DFT results

ordered NiTe0.5Se1.5 (C2/m) by MACE-MPA-0 (machine-learned potential) (remark: doubtful: it includes the strain energy of another functional's geometry) -> formation energy -0.26 eV per atom
Sc2S2Se (R3m) by r2SCAN+D3(BJ) -> mean electron effective mass 0.65 electron masses
SrMgTi2N4 (P4mm) by r2SCAN-L (remark: doubtful) -> mean electron effective mass 0.33 electron masses
2H-WTe2, external pressure of 3 GPa by LAK -> mean electron effective mass 0.40 electron masses
Ti2AuAg (Pmm2) by MACE-MPA-0 (machine-learned potential) (remark: without LO-TO splitting) -> highest zone-center phonon frequency 200 cm⁻¹
Mn3Ga5 (Pmmm) by DFT-r2SCAN -> volume 14.7 Å³ per atom
SnGeSe (P4/nmm) by DFT-PBEsol -> volume 22.7 Å³ per atom
Ti6CrSb2 (Amm2) by DFT-PBEsol -> volume 17.2 Å³ per atom